First-principles data

| crystal | symmetry | system | method | remark | result |
|---|---|---|---|---|---|
| monoclinic Hf2VS6 (hafnium vanadium sulfide) | C2/m | - | PBE+D3(BJ) | - | lattice parameter a 12.90 Å; unit-cell edge length b 3.479 Å; lattice constant c 8.258 Å; mass density 5.577 g/cm^3; mean nearest-neighbour (NN) spacing 2.448 Å; β (conventional cell) 105.4 degrees |
| trigonal intermetallic Ru2PtAg | P3m1 | (0001)-plane biaxial strain: -1.5% | PBEsol | - | DOS near EF (about ±0.4 eV) 0.668 states/eV per atom; average in-plane stress (tensile positive) -8.800 GPa |
| cubic Ga2 O7 Si2 | Fd-3m | at p = 6 GPa | rSCAN | - | orientationally averaged effective hole mass (harmonic average) 1.470 m_0 |
| HfSnO4 | I41md | - | SevenNet-l3i5 (machine-learned potential) | - | cell volume per atom 13 Å³ per atom |
| trigonal Mg6 S3 Se1 Te2 | P3m1 | - | PET-OMAD-S (machine-learned potential) | without LO-TO splitting | highest Γ-point phonon frequency 370 cm-1 |
| tetragonal intermetallic NbRu | P4/mmm | - | r2SCAN | - | DOS near EF (about ±0.2 eV) 1.107 states/eV per atom; mean carrier speed at the Fermi energy 4.701 10⁵ m/s |
| monoclinic Mg2ZnCl6 (magnesium zinc chloride) | C2/m | (001)-plane biaxial strain: +2% | PBE+D3(BJ) | - | lowest q = 0 optical phonon frequency ν_opt (minus sign if imaginary) 79.92 cm-1; average ε∞ 3.071; orientationally averaged refractive index in the long-wavelength limit 1.752 |
| monoclinic Cl2 H4 Mg1 O2 | C2/m | - | r2SCAN | - | theoretical band gap 6.0 eV |